{"formula": "aqueous-phase silicon–nitrogen bond hydrolysis assisted by H3PO4 in silicon nitride modeled as the Si(NHSiH3)3-NH2 cluster", "case": "microsolvated by 3 extra waters, 1 mol/L etchant, associative route", "xc": "PBE0-D3(BJ)/SMD//B3LYP-D4", "remark": "this method missed its lab check; ωB97M-V's Si-N barriers are far below those from measured etch rates", "ΔG‡ at 25 °C (maximum rise in G from the reactants or any prior minimum) [kJ mol⁻¹]": 57.6, "lg(k/s⁻¹) per bond from Eyring theory at 25 °C and c(etchant) = 1 mol/L": 2.7}
{"formula": "amorphous In-Ga-Zn-O (In:Ga:Zn = 1:1:2)", "case": "O atom (bonded to 1 In and 2 Zn; 2.94 Å from the defect) at interstitial H (charge -1; as H on metal; nearest metals Zn at 1.7 Å, Zn at 1.9 Å, In at 2.2 Å, Zn at 2.7 Å and Ga at 3.5 Å)", "xc": "r2SCAN", "remark": "such values missed their lab check; a learned potential made the glass; usually not the lowest form at this charge", "nuclear quadrupole coupling constant C_Q of ¹⁷O [MHz]": 4.73, "EFG tensor asymmetry": 0.38}
{"formula": "single Ru atom adsorbed on W(211)", "xc": "transition-state theory on RPBE with PBEsol's prefactor", "remark": "the same calculation in r2SCAN+rVV10 missed its lab check on barriers; the prefactor is assumed, and may be tenfold off", "site-exchange rate per path with a top-layer atom, 25 °C [s⁻¹]": 1.1e-18, "site-exchange rate per path with a top-layer atom, 100 °C [s⁻¹]": 1.4e-12, "site-exchange rate per path with a top-layer atom, 250 °C [s⁻¹]": 1.3e-05, "site-exchange rate per path with a top-layer atom, 400 °C [s⁻¹]": 0.092}
{"formula": "FeCl2 bulk", "sg": "C2/m", "case": "etch reaction FeCl2(s) + PMe3(g) → FeCl2(PMe3)(g)", "xc": "HSE06-D3(BJ)//r2SCAN+rVV10", "remark": "only r2SCAN+rVV10 has a lab check's verdict", "ΔE_overall per atom removed [eV]": 0.84}
{"formula": "Ta at the bcc Mo Σ13 (431)[-111] symmetric tilt boundary", "case": "Γ = 1/1.01 atoms/nm²", "xc": "RPBE", "remark": "the same calculation in r2SCAN missed its lab check", "segregation energy at the most stable site, relative to a substitutional site in bulk Mo (negative = favorable segregation) [eV]": -0.20}
{"formula": "one Ir atom adsorbed on the Cu(100) slab with an applied equibiaxial tensile strain of 1.5%", "xc": "transition-state theory on PBEsol with r2SCAN+rVV10's prefactor", "remark": "not checked against measurements", "hopping rate per path in the easiest direction at 25 °C [s⁻¹]": 3.4e-09, "hopping rate per path in the easiest direction at 100 °C [s⁻¹]": 5.5e-05, "hopping rate per path in the easiest direction at 250 °C [s⁻¹]": 3.5, "hopping rate per path in the easiest direction at 400 °C [s⁻¹]": 1600}
{"formula": "aqueous [Ta(C4H3O6)(OH)3]⁻ ion", "case": "octahedral, singlet, ligand bound by 1 alcohol O and 2 carboxyl O, protonated at alcohol O; ligand, in any protonation state: L-tartrate", "xc": "ωB97M-V/SMD//B3LYP-D4 with 12 explicit outer waters", "Σq_IAO(outer H2O) [e]": -0.17}
{"formula": "germanium (100)-(2×1) surface with one OH group and one hydrogen atom per dimer and the groups lined up on one side of the row", "case": "band of the symmetric C-H stretch of CH3 bonded to Si (3 modes per cell) at the reacting site after the step O-H* + SiMe3(NMe2) → O-SiMe3* + HNMe2, 1.3 nm² per periodic cell", "xc": "PBEsol", "remark": "not checked against measurements; the product may have lower forms; rough, from few k-points", "IR intensity per cell summed over both in-plane directions [km/mol]": 13}
{"formula": "bixbyite In2O3", "case": "Ir_In, charge q = 0, host site In (CN 6, d(In–O) = 2.18 Å)", "xc": "r2SCAN", "remark": "such values missed their lab check, which had only other elements", "In 3d binding-energy shift from the defect-free crystal in the initial-state approximation (average of 6 atoms 3.3 Å from the defect center) [eV]": -0.05, "In 3d binding-energy shift from the defect-free crystal in the initial-state approximation (average of 3 atoms 3.8 Å from the defect center) [eV]": 0.05}
{"formula": "corundum (Al2O3)", "case": "Fe_i, q = +2, defect density 1×10²⁰ cm⁻³, without phonon-carrier scattering", "xc": "PBEsol (partly with r2SCAN force constants) + T-matrix and Boltzmann transport", "remark": "the same calculation in r2SCAN missed its lab check on dopants that give free carriers; the defect's scattering is probably a little low", "average inverse relaxation time for phonon-defect scattering at 2 THz (force-constant change ΔK only) [ns⁻¹]": 0.94, "average inverse relaxation time for phonon-defect scattering at 3 THz (force-constant change ΔK only) [ns⁻¹]": 4.7, "average inverse relaxation time for phonon-defect scattering at 4 THz (force-constant change ΔK only) [ns⁻¹]": 15, "average inverse relaxation time for phonon-defect scattering at 6 THz (force-constant change ΔK only) [ns⁻¹]": 110, "average inverse relaxation time for phonon-defect scattering at 8 THz (force-constant change ΔK only) [ns⁻¹]": 160, "average inverse relaxation time for phonon-defect scattering at 12 THz (force-constant change ΔK only) [ns⁻¹]": 190}
{"formula": "Si4O5N2 film on the Si(001) substrate", "case": "Si atom (bonded to 2 O at 1.63 to 1.64 Å, 1 N at 1.72 Å and 1 Si at 2.34 Å; 4.4 Å from the defect's centre; 0.9 Å into the amorphous Si4O5N2 from the interface) at interstitial H (charge -1; 1.4 Å into the Si from the interface) in a stack", "xc": "PBEsol ΔSCF on HSE06 geometries", "remark": "atoms' shifts narrowly missed their lab check; one small model of the interface; the frozen core made Si's shifts 12% too large in test molecules", "Si 2p core-level shift (CLS) referenced to the same atom in the defect-free cell [eV]": -0.27, "initial-state Si 2p binding energy shift relative to the same atom in the defect-free structure [eV]": -0.24, "screening part of the defect-induced Si 2p core-level shift (same atom, with vs. without the defect) [eV]": -0.03}
{"formula": "Pt/1H-NbS2 free-standing monolayer with one S2 double vacancy, both S atoms of a column removed (one Pt atom)", "xc": "r2SCAN+rVV10 on rev-vdW-DF2 geometries", "remark": "this method missed its lab check; noisy, as this method makes the sheet falsely magnetic", "maximum binding energy over all sites, relative to the free atom (positive = bound) [eV]": 6.99, "saddle-point energy for passing through, measured from the free-atom limit [eV]": -5.79, "energy of the lowest-energy site referenced to the adatom on the pristine sheet [eV]": -3.06, "energy change from an adatom on the pristine sheet to the transition state for crossing the sheet [eV]": -1.85}
{"formula": "amorphous MoO3 with 4.1 OH per nm² (a model of molybdenum's native oxide)", "case": "reaction HfCpCl3 → Hf(C5H5)Cl2* + Cl* (HfCpCl3 = trichloro(cyclopentadienyl)hafnium), 1.46 nm² cell", "xc": "HSE06-D3(BJ)//r2SCAN+rVV10", "remark": "not checked against measurements; one patch of a glass that a learned potential made", "ΔE_rxn (separated reactants → adsorbed products) [eV]": -0.98}
{"formula": "adsorbed Nb(CH3)3Cl on Si-terminated NbSi2(10-12)", "xc": "RPBE//rev-vdW-DF2", "remark": "the same calculation in rev-vdW-DF2 missed its lab check; some starts fell apart, so it may be short-lived", "energy of formation from Nb(s), CH4(g), HCl(g) and H2(g) [eV]": 1.96}
{"formula": "single substitutional Ge impurity in the surface plane of Rh(111)", "xc": "rev-vdW-DF2", "remark": "this method missed its lab check on pure metals", "substitution energy E_sub (Ge on the Rh site, elemental solid reference states) [eV]": -1.62, "segregation energy E_seg with respect to the same type of site at a depth of 4.3 Å (negative if this site is favoured) [eV]": -1.08}
{"formula": "2H-WSe2", "sg": "P63/mmc", "case": "N on Se's site", "xc": "DD-RSH-CAM", "remark": "this method missed its lab check", "highest stable charge state [e]": 0.00, "minimum stable charge q_min [e]": -1}
{"formula": "the gas-phase dissociative electron attachment e⁻ + Zr(NMe2)4 → Zr(NMe2)3 + NMe2⁻", "xc": "r2SCAN-D4//ωB97X-D3(BJ)", "remark": "not checked against measurements", "0 K thermochemical limit for the reaction [eV]": 3.11}
{"formula": "Cl at a Σ = 5 (001) twist boundary in fcc Ir", "case": "Γ = 1/0.74 atoms/nm²", "xc": "RPBE", "remark": "the same calculation in r2SCAN missed its lab check", "segregation energy at the most stable site, relative to a substitutional site in bulk Ir (negative = favorable segregation) [eV]": -1.84}
{"formula": "V_Ga + H near the interface of an amorphous Al2O3 film on amorphous InGaZnO4", "case": "2.2 Å from interface 1 on the amorphous InGaZnO4 side", "xc": "HSE06", "remark": "one site in one model; includes a wider rearrangement of the stack; the passivant doesn't stay bonded at the defect; an unsure charge correction; not checked against measurements", "binding energy (positive if bound) relative to interstitial H 4.7 Å into the amorphous InGaZnO4, Fermi level at the VBM of amorphous InGaZnO4 [eV]": 0.14}
{"formula": "polar orthorhombic (Pca21) HfO2 with Gd on 6.25% of the cation sites, Sc on 6.25% of the cation sites and compensating vacancies on 3.12% of the O sites", "case": "stress-free, one quasi-random Hf28Gd2Sc2O62 cell, single domain, axis 1 the long one and 3 along the polarization as counted from fluorite", "xc": "r2SCAN+rVV10", "remark": "not checked against measurements", "e33 [C/m²]": -1.16, "e31 [C/m²]": -0.97, "e32 [C/m²]": -1.27, "e15 [C/m²]": -0.07, "e24 [C/m²]": 0.59}
{"formula": "sinoite (Si2N2O)", "case": "V_N, charge +2, spin 1/2, about C1 symmetry, nucleus: Si with 1 O at 1.67 Å and 3 N at 1.71 to 1.72 Å, 5.17 Å from the atom with the most spin", "xc": "PBEsol on HSE06 geometries", "remark": "this charge is never the stable one", "spin-up minus spin-down electron count in the atom's Voronoi cell [electrons]": 0.004}
{"formula": "bare Cu(111) versus methylated amorphous SiO2 (SiOCH model) with 2.8 Si-CH3 per nm² and 1.4 OH per nm²", "case": "initial uptake of AlCl3 after the inhibitor butanethiol (100 Pa; a layer with a one-molecule gap in each cell wherever it stays), partial pressure of the precursor: 10 Pa", "xc": "transition-state theory on r2SCAN+rVV10 (no better than guessing on published processes)", "remark": "this method missed its lab check on sticking probabilities; first steps on ideal surfaces, not a film's selectivity; one patch of a glass that a learned potential made; the limits are for a further step that takes 1 s or no time; the slab may have a lower form; this approach missed its lab check on selectivity; uptake on Cu(111) is rough", "lower limit of the common logarithm of the Cu(111)-to-SiOCH uptake-rate ratio at 150 °C": -5.2, "lower limit of the common logarithm of the Cu(111)-to-SiOCH uptake-rate ratio at 250 °C": -7.3, "upper limit of log10(R_Cu(111)/R_SiOCH) for uptake at 150 °C": -2.1, "upper limit of log10(R_Cu(111)/R_SiOCH) for uptake at 250 °C": -2.5}
{"formula": "a-SiO2 (4.1 Si-CH3/nm²)", "case": "reacted F2 (split into F (on Si) and CH3F (with CH3 from the slab, with no bond to the surface)), at a coverage of 0.69/nm²", "xc": "r2SCAN on r2SCAN+rVV10 geometries", "remark": "one small patch, and a learned potential made the glass; other products may be lower", "adsorbate-induced VL shift vs. the surface before adsorption [eV]": 0.33}
{"formula": "amorphous In-Ga-Zn oxide (In:Ga:Zn = 3:1:2)", "case": "Zn atom (bonded to 4 O; 2.90 Å from the defect) at interstitial H (charge -1; as a hydroxyl; nearest metals Zn at 2.3 Å, Zn at 2.5 Å, In at 2.8 Å, In at 2.8 Å and Zn at 2.9 Å)", "xc": "r2SCAN", "remark": "such values missed their lab check; a learned potential made the glass; it may ionize in a larger cell; metals trap two of the electrons, and in HSE06 such forms are almost never as stable as charge +1", "electric quadrupole interaction constant C_Q(⁶⁷Zn) [MHz]": -14.5, "EFG tensor asymmetry": 0.84}
{"formula": "dissociation of adsorbed HN(CH3)2 into adsorbed N(CH3)2 and H on the Al/Ni-terminated NiAl(110) surface", "xc": "harmonic transition-state theory on rev-vdW-DF2", "remark": "this method missed its lab check on barriers", "log10(kf/s⁻¹) at 200 °C": 4.2, "log10(kf/s⁻¹) at 300 °C": 5.8, "log10(kf/s⁻¹) at 400 °C": 6.9, "log10 of the reverse rate constant in s⁻¹ at 300 °C, per site at unit coverages": 7.8, "log₁₀ of the surface reaction probability per collision from the gas phase at 300 °C": -2.1}
{"formula": "hydrogen-terminated GaN(0001) surface", "case": "reaction H* + H* → H2(g) (recombinative desorption) at two neighbouring top atoms (B-H and Ga-H), H adatoms at 0.75 per surface atom, 1.05 nm² cell", "xc": "ωB97M-V//r2SCAN+rVV10", "remark": "not checked against measurements", "reaction energy including product desorption [eV]": 1.81, "reaction energy with products still adsorbed [eV]": 1.67, "energy needed to release the adsorbed product into the gas phase [eV]": 0.14}
{"formula": "W_Mo with an adjacent Se vacancy in freestanding single-layer 2H-MoSe2", "xc": "r2SCAN+rVV10 + SOC", "remark": "such values missed their lab check", "(0/-1) acceptor level above the valence band [eV]": 1.25, "(0/-1) acceptor level below the conduction band [eV]": 0.21, "vacuum-referenced (0/-1) charge transition level [eV]": -4.23}
{"formula": "amorphous In-Ga-Zn-O (In:Ga:Zn = 2:1:1)", "case": "O atom (bonded to 2 In and 1 Zn at 1.91 to 2.11 Å), defect-free, melt-quenched sample 2", "xc": "r2SCAN", "remark": "such values missed their lab check; a learned potential made the glass", "nuclear quadrupole coupling constant C_Q of ¹⁷O [MHz]": 4.39, "EFG tensor asymmetry": 0.28}
{"formula": "the gas-phase dissociation PbI2⁻ → PbI + I⁻", "xc": "ωB97M-V//ωB97X-D3(BJ)", "remark": "not checked against measurements", "energy of dissociation at 0 K [eV]": 1.27}
{"formula": "isolated neutral Ag–Os atom pair", "case": "lowest state found, head-on (180° c.m. scattering), c.m. energies", "xc": "scalar-relativistic LDA", "remark": "not checked against measurements", "turning-point distance for a collision energy of 300 eV [angstrom]": 0.967, "turning-point distance for a collision energy of 1000 eV [angstrom]": 0.735, "turning-point distance for a collision energy of 3000 eV [angstrom]": 0.542}
{"formula": "Ta(110) with a terrace Cl coverage of 3.3 nm⁻²", "case": "etch step *TaO + *Cl → TaOCl(g) (the Ta is an adatom, and takes Cl from the terrace), 1.23 nm² slab cell", "xc": "r2SCAN+rVV10", "remark": "not checked against measurements; a higher saddle may lie on the way; the open-shell product is less sure", "overall energy barrier, desorption included (largest energy rise from any state to any later state) [eV]": 6.10}
{"formula": "dissociation of adsorbed IrCl(CO) into adsorbed Ir(CO) and Cl on the Al/Ir-terminated IrAl(110) surface", "xc": "harmonic transition-state theory on RPBE//rev-vdW-DF2", "log10(kf/s⁻¹) at 200 °C": 7.0, "log10(kf/s⁻¹) at 300 °C": 8.0, "log10(kf/s⁻¹) at 400 °C": 8.7, "log10 of the reverse rate constant in s⁻¹ at 300 °C, per site at unit coverages": 10.5}